- KYHfTiO6 [P21/c]: r2SCAN+rVV10 enthalpy of formation -3.49 eV/atom